First-principles data

## gaseous InCl(AsH3), name: (arsine)chloroindium
ωB97X-D3(BJ) results
E_ZPE: 0.674 eV
lowest harmonic vibrational frequency: 80 cm⁻¹
largest harmonic wavenumber: 2320 cm⁻¹

## SiH3Cl(a) → SiH3(a) + Cl(a) on Si-terminated t-MoSi2(112) predosed to a coverage of 12.1 O atoms/nm², in-plane cell area 1.24 nm²
optB88-vdW//rev-vdW-DF2 results
remark: the same calculation in rev-vdW-DF2 missed its lab check on clean surfaces' barriers; the layer has a lower arrangement that the search missed; the surface itself rearranges; may include a further rebuilding of the surface
transition-state level on the energy profile, with the gas-phase reactant as zero: 0.59 eV

## gas-phase dissociative electron attachment e⁻ + CF3COF → CF3 + FCO⁻ (much stretched), parent molecule: trifluoroacetyl fluoride
B2GP-PLYP-D3(BJ)//ωB97X-D3(BJ) results
remark: not checked against measurements
thermochemical threshold at 0 K: 1.41 eV

## disordered RuO2/Ru(0001) with 3.8 OH nm⁻², a stand-in for ruthenium's native oxide, reaction OH* + aniline → NHPh* + H2O, supercell area 1.57 nm², p_gas = 10 Pa
transition-state theory on optB88-vdW//r2SCAN+rVV10 results
remark: r2SCAN+rVV10 missed its lab check on sticking probabilities; a lower path may exist; its electronic state is in doubt; no saddle was found; one patch of a glass that a learned potential made
log10 of the reaction probability per surface collision at 250 °C: -1.3

## step in which adsorbed MoBr2 and adsorbed H react to give adsorbed MoBr and adsorbed HBr on Mo(110)
RPBE//rev-vdW-DF2 results
remark: probably too high; only an estimate, as no saddle converged; the top lies below the separated reactants or products
barrier height from the separately adsorbed reactants: 2.39 eV

## polar o-HfO2 co-doped on the cation sublattice with Al (6.25%) and Ta (6.25%), (001) layer strained biaxially by 0%, random alloy modelled by a single Hf28Al2Ta2O64 SQS, no domain walls, long axis as 1 and polarization direction as 3, fluorite taken as the nonpolar reference
DFT (PBEsol) results
remark: not checked against measurements
33 component of the piezoelectric stress tensor e: -1.46 C/m²
31 component of the piezoelectric stress tensor e: -2.21 C/m²
32 component of the piezoelectric stress tensor e: -1.59 C/m²
15 component of the piezoelectric stress tensor e: -0.39 C/m²
24 component of the piezoelectric stress tensor e: 0.70 C/m²

## Co [P63/mmc]
RPBE on rescaled PBEsol geometries results
remark: not checked against measurements
bulk ballistic conductance per unit area along [1-100] at 300 K: 1.04 ×10¹⁵ S/m²

## amorphous InGaZnO4 (cooled at 270 K/ps), Ga atom (bonded to 4 O; 3.93 Å from the defect) at interstitial H (charge +1; as a hydroxyl; nearest metals Zn at 2.3 Å, Zn at 2.4 Å, Ga at 2.5 Å, Ga at 2.8 Å and In at 3.2 Å)
r2SCAN meta-GGA results
remark: such values missed their lab check; a learned potential made the glass
⁷¹Ga quadrupolar coupling constant C_Q: -21.5 MHz
asymmetry parameter η of the electric field gradient tensor: 0.72

## α-tellurium(IV) oxide [#92], P_{i} defect
r2SCAN meta-GGA results
remark: this charge state isn't settled
nearest-neighbour P–O distance, charge state +5: 1.53 angstrom
nearest-neighbour P–O distance, charge state +4: 1.52 angstrom
nearest-neighbour P–O distance, charge state +3: 1.51 angstrom
nearest-neighbour P–O distance, charge state +1: 1.54 angstrom
nearest-neighbour P–O distance, charge state -1: 1.56 angstrom

## Co at the coincidence-lattice interface between Rh(111) and Si-terminated 3C-SiC(111), areal solute density 1/0.75 nm⁻², commensurate 4:3 surface cells, θ = 30°, ε(SiC) = 0.7%, 0.7%
DFT (PBEsol) results
remark: not checked against measurements; an idealized interface, with no sites tried inside the SiC
solute segregation energy to the lowest-energy site from a substitutional site in bulk Rh (negative if bound): 0.02 eV

## Ga-site-doped GaAs (F-43m) with 3.4×10²⁰ Ge atoms per cm³ (1.56% of that sublattice), neutral dopants on a regular lattice, r2SCAN cell of the dopant-free crystal, SOC off
LAK on r2SCAN geometries results
remark: not checked against measurements
v_doped/v_undoped (band velocity at the Fermi surface, supercell folding corrected): 0.99
spectral weight of the unfolded band at the Fermi surface: 98 %
Ge-projected weight of the band at E_F: 6.7 %
host band weight on the substitution site before doping (at the Fermi surface): 0.9 %

## gaseous VCl3I⁻, triplet, anion of: trichloroiodovanadium
ωB97X-D3(BJ) results
E_ZPE: 0.120 eV
lowest harmonic vibrational frequency: 72 cm⁻¹
largest harmonic wavenumber: 424 cm⁻¹

## gas-phase dissociative ionization e⁻ + SiMe(NMe2)2 → Si(NMe2)2⁺ + CH3 + 2 e⁻
ωB97M-V//ωB97X-D3(BJ) results
remark: not checked against measurements
thermochemical threshold at 0 K: 9.20 eV

## a-In–Ga–Zn–O with cation ratio In:Ga:Zn = 1:1:2, Zn atom (bonded to 5 O at 1.92 to 2.23 Å), sample 2, generated by quenching, no defect introduced
LAK on r2SCAN geometries results
remark: such values missed their lab check; a learned potential made the glass
C_Q(⁶⁷Zn): -18.3 MHz

## AlH3(N(CH3)3) adsorbed on Al/Sc-terminated Al3Sc(111)
rev-vdW-DF2 results
remark: this method missed its lab check on binding energies; some starts fell apart, so it may be short-lived
Gibbs free energy change on adsorption (harmonic) at 200 °C and 10 Pa: -0.20 eV
Gibbs free energy change on adsorption (harmonic) at 300 °C and 10 Pa: 0.06 eV
Gibbs free energy change on adsorption (harmonic) at 400 °C and 10 Pa: 0.31 eV

## rock salt AlN with Sc on 66.7% of the cation sites, stress-free, one quasi-random Sc32Al16N48 cell
HSE06 on r2SCAN+rVV10 geometries results
remark: this method missed its lab check
calculated band gap (counting any defect levels): 1.51 eV